First-principles data

At the GFN1-xTB (tight binding) level, Ge2SiC (P3m1) (at 1 GPa) shows a mean atomic volume of 17.7 A^3/atom.

According to GGA-PBEsol, B2 RhAl (Pm-3m) (at 10 GPa) has a mean atomic volume of 12.7 A^3/atom.